SCAN gives Rb2PtF6 in P-3m1 a ΔHf of -2.4 eV atom⁻¹.

HSE06 hybrid DFT gives TiSi in P213 a computed bandgap energy of 0.0 eV. In experiments on TiSi (Pnma), the band gap is 0 eV (metallic, no gap).

evGW0@PBEsol predicts that Cs2SiF6 in Fm-3m (+1% biaxial strain in the (111) plane) has a computed bandgap energy of 11.4 eV.

r2SCAN meta-GGA predicts that ordered MgSe0.125Te0.875 in Pmm2 has an electron effective mass of 0.23 m0.